Simulation summary

DD-PBE0 on HSE06 geometries gives H$_{i}$–F$_{O}$ in low quartz (O$_{2}$Si) (charge -1, spin 1/2, about C1 symmetry, nucleus: F with 1 Si at 1.68 Å, part of the defect, 2.79 Å from the atom with the most spin) (remark: this charge is never the stable one) a ¹⁹F isotropic hyperfine interaction A$_{iso}$ of 42.7 MHz, a ¹⁹F dipolar hyperfine coupling T (A∥ = A$_{iso}$ + 2T) of 53.3 MHz and a net unpaired spin inside the atomic Voronoi polyhedron of 0.039 electrons. DD-PBE0 on HSE06 geometries gives F on C's site next to a vacancy of Si in 4H-SiC [P63mc] (4H polytype, charge +1, spin 1, on the hexagonal site of Si and the quasi-cubic site of C, about Cs symmetry, nucleus: F with 2 Si at 1.88 Å, part of the defect, 3.27 Å from the atom with the most spin) (remark: rough, as it's sensitive to the k-mesh) a ¹⁹F isotropic hyperfine interaction A$_{iso}$ of -15.0 MHz and a ¹⁹F dipolar hyperfine coupling T (A∥ = A$_{iso}$ + 2T) of -0.93 MHz. HSE06 predicts that F on O's site next to a vacancy of Al in alpha-Al2O3 [R-3c] (charge 0, spin 1, about C1 symmetry, nucleus: F with 3 Al at 1.85 to 2.06 Å, part of the defect, 3.1 Å from the atom with the most spin) (remark: in a test radical the isotropic part was over 25% off the all-electron value) has a ¹⁹F isotropic hyperfine interaction A$_{iso}$ of -0.17 MHz and a ¹⁹F dipolar hyperfine coupling T (A∥ = A$_{iso}$ + 2T) of 3.08 MHz. DD-PBE0 on HSE06 geometries gives F$_{i}$–Pt$_{Si}$ in Si-I (charge 0, spin 1/2, about Cs symmetry, nucleus: F with 2 Si at 1.72 to 1.85 Å, part of the defect, 3.04 Å from the atom with the most spin) (remark: sensitive to the k-mesh; rough, as it's sensitive to the k-mesh) a ¹⁹F isotropic hyperfine interaction A$_{iso}$ of -18.8 MHz and a ¹⁹F dipolar hyperfine coupling T (A∥ = A$_{iso}$ + 2T) of 0.55 MHz. r2SCAN on HSE06 geometries gives N$_{O}$–F$_{O}$ in B4 OZn (charge +1, spin 1/2, about Cs symmetry, nucleus: F with 4 Zn at 2.15 to 2.24 Å, part of the defect, 3.21 Å from the atom with the most spin) (remark: in a test radical the isotropic part was over 25% off the all-electron value) a ¹⁹F isotropic hyperfine interaction A$_{iso}$ of -12.9 MHz and a ¹⁹F dipolar hyperfine coupling T (A∥ = A$_{iso}$ + 2T) of 0.23 MHz. r2SCAN on HSE06 geometries gives F on O's site next to interstitial F in monoclinic HfO2 [P21/c] (charge -1, spin 1/2, on the O site with 3 Hf at a mean 2.08 Å, about C1 symmetry, nucleus: F with 3 Hf at 2.19 to 2.65 Å, 1 F at 2.23 Å and 3 O at 2.35 to 2.47 Å, part of the defect, 2.65 Å from the atom with the most spin) (remark: in a test radical the isotropic part was over 25% off the all-electron value) a ¹⁹F isotropic hyperfine interaction A$_{iso}$ of 30.3 MHz and a ¹⁹F dipolar hyperfine coupling T (A∥ = A$_{iso}$ + 2T) of 3.48 MHz. PBEsol on HSE06 geometries predicts that V$_{Ga}$–F$_{N}$ in wurtzite GaN [P6$_{3}$mc] (charge +2, spin 3/2, about Cs symmetry, nucleus: F with 3 Ga at 2.09 to 2.14 Å, part of the defect, 3.56 Å from the atom with the most spin) (remark: a state with opposed spins is lower; the ground state is unsure; in a test radical the isotropic part was over 25% off the all-electron value) has a ¹⁹F isotropic hyperfine interaction A$_{iso}$ of -3.56 MHz and a ¹⁹F dipolar hyperfine coupling T (A∥ = A$_{iso}$ + 2T) of 2.16 MHz. HSE06 predicts that F$_{i}$–N$_{O}$ in cubic In$_{2}$O$_{3}$ (charge -1, spin 1/2, about C1 symmetry, nucleus: F with 4 In at 2.22 to 2.41 Å and 4 O at 2.44 to 2.53 Å, part of the defect, 4.14 Å from the atom with the most spin) (remark: a lower, rearranged state exists; in a test radical the isotropic part was over 25% off the all-electron value) has a ¹⁹F isotropic hyperfine interaction A$_{iso}$ of -4.48 MHz and a ¹⁹F dipolar hyperfine coupling T (A∥ = A$_{iso}$ + 2T) of 0.63 MHz. HSE06 predicts that F$_{i}$–Si$_{Ga}$ in indium gallium zinc oxide InGaZnO$_{4}$ [P2/m] (Ga and Zn ordered in rows, charge +1, spin 1/2, about C1 symmetry, nucleus: F with 1 Ga at 1.84 Å and 1 Zn at 1.95 Å, part of the defect, 2.29 Å from the atom with the most spin) (remark: a lower, rearranged state exists; in a test radical the isotropic part was over 25% off the all-electron value) has a ¹⁹F isotropic hyperfine interaction A$_{iso}$ of 115 MHz and a ¹⁹F dipolar hyperfine coupling T (A∥ = A$_{iso}$ + 2T) of 69.1 MHz. r2SCAN on HSE06 geometries predicts that F$_{O}$–C$_{O}$ in monoclinic Ga$_{2}$O$_{3}$ (charge 0, spin 1/2, on the O site with 3 Ga at a mean 1.91 Å and the O site with 3 Ga at a mean 1.87 Å, about C1 symmetry, nucleus: F with 2 Ga at 1.89 to 2.14 Å, part of the defect, 2.99 Å from the atom with the most spin) (remark: this charge is never the stable one; in a test radical the isotropic part was over 25% off the all-electron value) has a ¹⁹F isotropic hyperfine interaction A$_{iso}$ of 10.9 MHz and a ¹⁹F dipolar hyperfine coupling T (A∥ = A$_{iso}$ + 2T) of 7.95 MHz. PBEsol on HSE06 geometries gives a F$_{C}$ center in C [Fd$\bar{3}$m] (charge 0, spin 3/2, about C3v symmetry, nucleus: F with 1 C at 1.35 Å, part of the defect, 2.02 Å from the atom with the most spin) (remark: a state with opposed spins is lower; not HSE06's ground state; in a test radical the isotropic part was over 25% off the all-electron value) a ¹⁹F isotropic hyperfine interaction A$_{iso}$ of 962 MHz and a ¹⁹F dipolar hyperfine coupling T (A∥ = A$_{iso}$ + 2T) of -31.9 MHz.